Computed values

reaction Rh(C2H4)2(Cp)* → Rh(C2H4)2* + (Cp)* on Rh(111) precovered with 1.3 (Cp) per nm², slab cell with a surface area of 1.57 nm² by rev-vdW-DF2 (remark: this method missed its lab check on clean surfaces' barriers; the path may rise further; only an estimate, as no saddle converged) => activation energy from the adsorbed reactant 0.48 eV
reaction SiH3CH3* → SiH2CH3* + H* on Si-terminated CoSi2(111) precovered with 2.7 Me-amd per nm², 1.49 nm² cell, Me-amd: N,N'-dimethylacetamidinate by optB88-vdW//rev-vdW-DF2 (remark: the same calculation in rev-vdW-DF2 missed its lab check on clean surfaces' barriers; the layer rearranges into a lower form than its reference; the layer has a lower arrangement that the search missed; counts from the reactant's rearranged layer; the top may be too high, as its layer is in a higher form than the reactant's) => activation energy from the adsorbed reactant 1.12 eV
decomposition of RuH(PF3)2* to RuH(PF3)* + PF3* on Si-covered Ru/Si-terminated RuSi(110) (CsCl structure type) at 12.3 Si/nm², slab cell with a surface area of 0.97 nm² by rev-vdW-DF2 (remark: this method missed its lab check on clean surfaces' barriers; the surface itself rearranges) => activation energy from the adsorbed reactant 1.07 eV, reverse E_a relative to isolated adsorbed products 0.73 eV, transition-state energy relative to that on the clean surface, both referenced to the gas phase -0.38 eV
elementary step ScCl3* → ScCl2* + Cl* on Al3Sc(111) (Al/Sc termination, CH3 precoverage 8.6 nm⁻²), slab cell with a surface area of 1.16 nm² by optB88-vdW//rev-vdW-DF2 (remark: the same calculation in rev-vdW-DF2 missed its lab check on clean surfaces' barriers; the layer rearranges into a higher form than its reference, and a lower one may exist; only an estimate, as no saddle converged) => activation energy from the adsorbed reactant 1.75 eV
C2H5(ads) → C2H4(ads) + H(ads) on the Ir(100) surface by optB88-vdW//rev-vdW-DF2 (remark: the same calculation in rev-vdW-DF2 missed its lab check) => activation energy from the adsorbed reactant 0.35 eV
bond-breaking step SiICH3* → CH3* + SiI* on the Mo/Si-terminated (110) slab of tetragonal MoSi2 by RPBE//rev-vdW-DF2 => activation energy from the adsorbed reactant 1.92 eV
formation of C5H5* and SiI* from cyclo[CH(SiI)CHCHCHCH]* on silicon-terminated HfSi(210) (axis convention b < c < a) by r2SCAN+rVV10//rev-vdW-DF2 (remark: the same calculation in rev-vdW-DF2 missed its lab check; the saddle has no imaginary mode on a rigid slab) => activation energy from the adsorbed reactant 0.57 eV
SiH2I* → SiH2* + I* on the Sc/Si-terminated ScSi(010) surface (lattice constants c < a < b) by RPBE//rev-vdW-DF2 (remark: a bond is so stretched that an adsorbate may be little more than its pieces) => activation energy from the adsorbed reactant 0.12 eV
the reaction HCOOH* → COOH* + H* on Mo(321) precovered with 1.2 C6H6 per nm², 1.67 nm² cell by RPBE//rev-vdW-DF2 => activation energy from the adsorbed reactant 0.44 eV, reverse E_a relative to isolated adsorbed products 0.90 eV
ligand release Al(N(CH3)2)F2* → AlF2* + N(CH3)2* on the Al-terminated D023 ZrAl3(110) slab by r2SCAN+rVV10//rev-vdW-DF2 (remark: the same calculation in rev-vdW-DF2 missed its lab check) => activation energy from the adsorbed reactant 0.93 eV, transition-state energy referenced to the vapor-phase reactant -1.99 eV
the reaction Al(dmap)I* → Al(dmap)* + I* on Al/Cu-terminated η2-CuAl(001) (axes b < c < a), dmap: 1-dimethylamino-2-propoxide by rev-vdW-DF2 (remark: this method missed its lab check; the saddle has no imaginary mode on a rigid slab) => activation energy from the adsorbed reactant 0.25 eV
the reaction Rh(CH2CHCH2)(CO)2* → Rh(CH2CHCH2)(CO)* + CO* on Al/Rh-terminated RhAl(110) precovered with 15.8 Al per nm², 1.01 nm² cell by rev-vdW-DF2 (remark: this method missed its lab check on clean surfaces' barriers; the surface itself rearranges) => activation energy from the adsorbed reactant 0.54 eV, transition-state energy referenced to the vapor-phase reactant -1.48 eV
the reaction Al(C2H5)2* → Al(C2H5)* + C2H5* on Al/Cu-terminated θ-CuAl2(101) by r2SCAN+rVV10//rev-vdW-DF2 (remark: the same calculation in rev-vdW-DF2 missed its lab check) => activation energy from the adsorbed reactant 0.22 eV
reaction Al(N(CH3)2)3* → Al(N(CH3)2)2* + N(CH3)2* on Al/Ni-terminated NiAl(110) precovered with 4.3 N(CH3)2 per nm², slab cell with a surface area of 1.64 nm² by r2SCAN+rVV10//rev-vdW-DF2 (remark: the same calculation in rev-vdW-DF2 missed its lab check on clean surfaces' barriers; the barrier may be far too high, as the path may not begin at the reactant's lowest pose; the saddle has no imaginary mode on a rigid slab; the layer rearranges into a higher form than its reference, and a lower one may exist; the search may have missed a lower arrangement of the layer) => activation energy from the adsorbed reactant 2.20 eV, transition-state energy referenced to the vapor-phase reactant 1.49 eV
reaction Ru(hfac)2(CO)2* → Ru(hfac)2(CO)* + CO* on Ru(0001) precovered with 0.6 hfac per nm², 1.59 nm² cell, hfac: hexafluoroacetylacetonate by r2SCAN+rVV10//rev-vdW-DF2 (remark: the same calculation in rev-vdW-DF2 missed its lab check on clean surfaces' barriers; an adsorbed state may be short-lived) => activation energy from the adsorbed reactant 0.43 eV
the reaction Ti(CH3)* → Ti(CH2)* + H* on Si/Ti-terminated Ti5Si3(0001) by rev-vdW-DF2 (remark: this method missed its lab check; the program warned about an electronic state) => activation energy from the adsorbed reactant 0.73 eV